* Na3VO4 (sodium orthovanadate) [I-42m, #121]: DFT-PBEsol lattice parameter a 4.993 Å, c-axis length 9.496 Å
* Li3CaMnN3 [R-3, #148]: DFT-PBE highest spin magnetic moment among all atomic sites 1.574 μ_B